* rock-salt PbSe, Siᵢ: r²SCAN+rVV10 Bader charge of the Si atom (defect charge +4) 2.13 e, Bader charge of the Si atom (defect charge +2) 1.47 e
* β-Si₃N₄(0001) with F and NH coverages of 6.0 and 6.0 nm⁻², respectively, top Si atom (originally bonded to 3 N and 1 F) carrying 1 dmae (the surface has 1 F fewer; dmae = 2-dimethylaminoethoxide), 1.50 nm^2 surface supercell: r²SCAN+rVV10 Bader charge of the Si atom 3.25 e, total Bader charge of the ligands -0.80 e, outward displacement of the Si atom 0.02 Å, length of the Si atom's shortest bond to the surface 1.70 Å, number of the Si atom's remaining bonds to the surface 3